Computed values

interstitial H in a non-crystalline In-Sn-Zn mixed oxide (In:Sn:Zn = 1:1:1 by moles of metal) (model 5 (150 atoms/cell)) was studied in HSE06 + transition-state theory with r²SCAN prefactors (remark: a learned potential made the glass; the activation energy is too high, to judge by measurements on In-Ga-Zn oxides), where its log D (base 10, D in cm²/s) for the +1 charge state at 100 °C equals -19.2, its log D (base 10, D in cm²/s) for the +1 charge state at 200 °C equals -15.2, its log D (base 10, D in cm²/s) for the +1 charge state at 300 °C equals -12.7 and its log D (base 10, D in cm²/s) for the +1 charge state at 400 °C equals -10.9. Within HSE06 (relaxed in HSE06) + transition-state theory with r²SCAN prefactors, oxygen vacancy in 1:1:2 amorphous In-Ga-Zn oxide (In:Ga:Zn cation ratio) (model 4 (162 atoms/cell)) (remark: a learned potential made the glass; not checked against measurements; corrected for the glass's own relaxation) is found to have a log D (base 10, D in cm²/s) for the +2 charge state at 100 °C of -17.9, a log D (base 10, D in cm²/s) for the +2 charge state at 200 °C of -14.6, a log D (base 10, D in cm²/s) for the +2 charge state at 300 °C of -12.4 and a log D (base 10, D in cm²/s) for the +2 charge state at 400 °C of -10.8. interstitial H in amorphous In-Ga oxide (In:Ga = 1:1) (180-atom sample no. 7) was studied in HSE06 + transition-state theory with r²SCAN prefactors (remark: a learned potential made the glass; the activation energy is too high, to judge by measurements), where its log D (base 10, D in cm²/s) for the +1 charge state at 100 °C equals -22.7. Within HSE06 + transition-state theory with r²SCAN prefactors, H_i in a-In-Sn-O (In:Sn = 5:1) (model 2 (155 atoms/cell)) (remark: a learned potential made the glass; the activation energy is too high, to judge by measurements on In-Ga-Zn oxides) is found to have a log D (base 10, D in cm²/s) for the +1 charge state at 100 °C of -20.7, a log D (base 10, D in cm²/s) for the +1 charge state at 200 °C of -16.7, a log D (base 10, D in cm²/s) for the +1 charge state at 300 °C of -14.2 and a log D (base 10, D in cm²/s) for the +1 charge state at 400 °C of -12.4. Within HISS + transition-state theory with r²SCAN prefactors, oxygen vacancy, low-density amorphous InGaZnO4, 4.75 g/cc (model 5 (168 atoms/cell)) (remark: a learned potential made the glass; not checked against measurements; corrected for the glass's own relaxation) is found to have a log D (base 10, D in cm²/s) for the +2 charge state at 100 °C of -21.3, a log D (base 10, D in cm²/s) for the +2 charge state at 200 °C of -17.1, a log D (base 10, D in cm²/s) for the +2 charge state at 300 °C of -14.3 and a log D (base 10, D in cm²/s) for the +2 charge state at 400 °C of -12.5.